Calculated properties

[r2SCAN] RhRu4Zr5 (P4/mmm): plasma frequency = 4.00 eV, v_F,rms = 5.27 ×10⁵ m/s, ρ·λ = 17.6 ×10⁻¹⁶ Ω m², minimum plasma frequency = 3.71 eV, maximum Drude plasma frequency = 4.13 eV, resistivity–mean free path product along the best axis = 16.3 ×10⁻¹⁶ Ω m²
[r2SCAN] CaIr2O6 (Pnma): plasma frequency = 0.55 eV, v_F,rms = 0.90 ×10⁵ m/s, ρ·λ = 169 ×10⁻¹⁶ Ω m², minimum plasma frequency = 0.30 eV, maximum Drude plasma frequency = 0.80 eV, resistivity–mean free path product along the best axis = 89.3 ×10⁻¹⁶ Ω m²
[r2SCAN] TaNb14Ru (P4/mmm): plasma frequency = 6.88 eV, v_F,rms = 5.16 ×10⁵ m/s, ρ·λ = 6.04 ×10⁻¹⁶ Ω m², minimum plasma frequency = 6.82 eV, maximum Drude plasma frequency = 6.90 eV, resistivity–mean free path product along the best axis = 6.00 ×10⁻¹⁶ Ω m²
[r2SCAN] CuCaSi (P63/mmc): plasma frequency = 5.14 eV, v_F,rms = 5.76 ×10⁵ m/s, ρ·λ = 13.2 ×10⁻¹⁶ Ω m², minimum plasma frequency = 2.03 eV, maximum Drude plasma frequency = 6.13 eV, resistivity–mean free path product along the best axis = 9.98 ×10⁻¹⁶ Ω m²
[r2SCAN+rVV10] BiAg2SbTe4 (I-4m2): plasma frequency = 2.21 eV, v_F,rms = 4.92 ×10⁵ m/s, ρ·λ = 55.6 ×10⁻¹⁶ Ω m², minimum plasma frequency = 1.43 eV, maximum Drude plasma frequency = 2.51 eV, resistivity–mean free path product along the best axis = 45.1 ×10⁻¹⁶ Ω m²
[r2SCAN] Pt3Ni3Nb2 (R32): plasma frequency = 2.94 eV, v_F,rms = 2.72 ×10⁵ m/s, ρ·λ = 17.6 ×10⁻¹⁶ Ω m², minimum plasma frequency = 2.87 eV, maximum Drude plasma frequency = 3.08 eV, resistivity–mean free path product along the best axis = 15.5 ×10⁻¹⁶ Ω m²
[r2SCAN] Sc2ZrFeCu2Al3 (Amm2): plasma frequency = 1.88 eV, v_F,rms = 1.84 ×10⁵ m/s, ρ·λ = 28.3 ×10⁻¹⁶ Ω m², minimum plasma frequency = 1.74 eV, maximum Drude plasma frequency = 2.07 eV, resistivity–mean free path product along the best axis = 24.3 ×10⁻¹⁶ Ω m²
[r2SCAN] Pd7GaP2 (I4/mmm): plasma frequency = 4.28 eV, v_F,rms = 5.25 ×10⁵ m/s, ρ·λ = 16.9 ×10⁻¹⁶ Ω m², minimum plasma frequency = 4.00 eV, maximum Drude plasma frequency = 4.42 eV, resistivity–mean free path product along the best axis = 15.4 ×10⁻¹⁶ Ω m²
[r2SCAN] CuNi6Fe2 (C2/m): plasma frequency = 5.92 eV, v_F,rms = 4.55 ×10⁵ m/s, ρ·λ = 9.57 ×10⁻¹⁶ Ω m², minimum plasma frequency = 5.86 eV, maximum Drude plasma frequency = 6.02 eV, resistivity–mean free path product along the best axis = 8.74 ×10⁻¹⁶ Ω m²
[r2SCAN] Zr6GaP2 (P-62m): plasma frequency = 2.36 eV, v_F,rms = 4.09 ×10⁵ m/s, ρ·λ = 36.9 ×10⁻¹⁶ Ω m², minimum plasma frequency = 1.68 eV, maximum Drude plasma frequency = 3.33 eV, resistivity–mean free path product along the best axis = 19.3 ×10⁻¹⁶ Ω m²
[r2SCAN] Zn2Ni15Y2 (R-3m): plasma frequency = 3.07 eV, v_F,rms = 2.36 ×10⁵ m/s, ρ·λ = 15.7 ×10⁻¹⁶ Ω m², minimum plasma frequency = 2.88 eV, maximum Drude plasma frequency = 3.16 eV, resistivity–mean free path product along the best axis = 15.6 ×10⁻¹⁶ Ω m²
[r2SCAN] Co4TaTi3 (R-3m): plasma frequency = 3.87 eV, v_F,rms = 3.31 ×10⁵ m/s, ρ·λ = 12.3 ×10⁻¹⁶ Ω m², minimum plasma frequency = 3.82 eV, maximum Drude plasma frequency = 3.90 eV, resistivity–mean free path product along the best axis = 12.3 ×10⁻¹⁶ Ω m²
[r2SCAN] VCrPd (P4/nmm): plasma frequency = 2.22 eV, v_F,rms = 2.37 ×10⁵ m/s, ρ·λ = 29.3 ×10⁻¹⁶ Ω m², minimum plasma frequency = 1.57 eV, maximum Drude plasma frequency = 2.48 eV, resistivity–mean free path product along the best axis = 22.7 ×10⁻¹⁶ Ω m²
[r2SCAN] Fe5Sc (F-43m): plasma frequency = 3.63 eV, v_F,rms = 3.47 ×10⁵ m/s, ρ·λ = 14.4 ×10⁻¹⁶ Ω m², spin polarization of the current = 41 %
[r2SCAN] Sr2Pd2ZnAl (Ibam): plasma frequency = 4.14 eV, v_F,rms = 5.68 ×10⁵ m/s, ρ·λ = 17.7 ×10⁻¹⁶ Ω m², minimum plasma frequency = 2.14 eV, maximum Drude plasma frequency = 4.88 eV, resistivity–mean free path product along the best axis = 12.8 ×10⁻¹⁶ Ω m²
[r2SCAN] Sc6SnSe3S2 (C2/m): plasma frequency = 2.60 eV, v_F,rms = 3.61 ×10⁵ m/s, ρ·λ = 28.3 ×10⁻¹⁶ Ω m², minimum plasma frequency = 1.95 eV, maximum Drude plasma frequency = 3.45 eV, resistivity–mean free path product along the best axis = 16.9 ×10⁻¹⁶ Ω m²
[r2SCAN] Sn2W3V3 (R32): plasma frequency = 3.00 eV, v_F,rms = 3.51 ×10⁵ m/s, ρ·λ = 19.8 ×10⁻¹⁶ Ω m², minimum plasma frequency = 2.96 eV, maximum Drude plasma frequency = 3.08 eV, resistivity–mean free path product along the best axis = 19.0 ×10⁻¹⁶ Ω m²
[r2SCAN+rVV10] Nb2Se3 (C2/m): plasma frequency = 1.05 eV, v_F,rms = 2.52 ×10⁵ m/s, ρ·λ = 126 ×10⁻¹⁶ Ω m², minimum plasma frequency = 0.61 eV, maximum Drude plasma frequency = 1.31 eV, resistivity–mean free path product along the best axis = 86.7 ×10⁻¹⁶ Ω m²
[r2SCAN] Ir3Ni2Y (P6/mmm): plasma frequency = 4.91 eV, v_F,rms = 4.35 ×10⁵ m/s, ρ·λ = 9.48 ×10⁻¹⁶ Ω m², minimum plasma frequency = 4.31 eV, maximum Drude plasma frequency = 5.18 eV, resistivity–mean free path product along the best axis = 8.84 ×10⁻¹⁶ Ω m²
[r2SCAN] Nb5C2 (C2/c): plasma frequency = 2.58 eV, v_F,rms = 2.58 ×10⁵ m/s, ρ·λ = 20.8 ×10⁻¹⁶ Ω m², minimum plasma frequency = 2.31 eV, maximum Drude plasma frequency = 2.79 eV, resistivity–mean free path product along the best axis = 17.4 ×10⁻¹⁶ Ω m²
[r2SCAN+rVV10] NiBaSb2 (Fmm2): plasma frequency = 3.23 eV, v_F,rms = 4.46 ×10⁵ m/s, ρ·λ = 23.0 ×10⁻¹⁶ Ω m², minimum plasma frequency = 1.01 eV, maximum Drude plasma frequency = 4.08 eV, resistivity–mean free path product along the best axis = 15.5 ×10⁻¹⁶ Ω m²
[r2SCAN] Cu3Rh2Ba (Cmcm): plasma frequency = 2.70 eV, v_F,rms = 3.23 ×10⁵ m/s, ρ·λ = 24.9 ×10⁻¹⁶ Ω m², minimum plasma frequency = 1.12 eV, maximum Drude plasma frequency = 4.10 eV, resistivity–mean free path product along the best axis = 11.9 ×10⁻¹⁶ Ω m²
[r2SCAN] Ga2ZnCa8 (C2/m): plasma frequency = 1.83 eV, v_F,rms = 3.46 ×10⁵ m/s, ρ·λ = 53.6 ×10⁻¹⁶ Ω m², minimum plasma frequency = 1.26 eV, maximum Drude plasma frequency = 2.11 eV, resistivity–mean free path product along the best axis = 42.5 ×10⁻¹⁶ Ω m²
[r2SCAN] Au3Cu2Pd7 (Fmmm): plasma frequency = 4.84 eV, v_F,rms = 4.73 ×10⁵ m/s, ρ·λ = 11.7 ×10⁻¹⁶ Ω m², minimum plasma frequency = 4.43 eV, maximum Drude plasma frequency = 5.10 eV, resistivity–mean free path product along the best axis = 9.76 ×10⁻¹⁶ Ω m²